Computed values

Cs2CaVF6 [Fm-3m]; r2SCAN+U (remark: the magnetic order is undecided); highest magnetic moment on any atom 2.30 μB; magnetisation μ0M 0.00 T; lowest energy among non-FM spin configurations, referenced to FM 0.0 meV per magnetic atom
CoNi2 [#71]; r2SCAN; highest magnetic moment on any atom 2.03 μB; magnetisation μ0M 1.20 T; magnitude of the spin polarisation P at the Fermi energy 64 %; lowest energy among non-FM spin configurations, referenced to FM 92 meV per magnetic atom
Fe5Al3 [#139]; r2SCAN; highest magnetic moment on any atom 2.76 μB; magnetisation μ0M 1.38 T; magnitude of the spin polarisation P at the Fermi energy 51 %; lowest energy among non-FM spin configurations, referenced to FM 9 meV per magnetic atom
CsBaCo2O6 [#129]; r2SCAN; highest magnetic moment on any atom 2.52 μB; magnetisation μ0M 0.67 T; magnitude of the spin polarisation P at the Fermi energy 77 %; lowest energy among non-FM spin configurations, referenced to FM 24 meV per magnetic atom
Mn2Ag15O3 [#164]; r2SCAN; highest magnetic moment on any atom 3.44 μB; magnetisation μ0M 0.00 T; magnitude of the spin polarisation P at the Fermi energy 0.0 %; lowest energy among non-FM spin configurations, referenced to FM -77 meV per magnetic atom
NaCl-type cerium nitride; PBE; highest magnetic moment on any atom 0.26 μB; magnetisation μ0M 0.11 T; magnitude of the spin polarisation P at the Fermi energy 12 %; lowest energy among non-FM spin configurations, referenced to FM 2 meV per magnetic atom
K2Mn2FeS4 [C222]; PBE; highest magnetic moment on any atom 3.52 μB; magnetisation μ0M 0.00 T
Ni2V5S10 [C2/m]; r2SCAN; highest magnetic moment on any atom 1.54 μB; magnetisation μ0M 0.21 T; magnitude of the spin polarisation P at the Fermi energy 100 %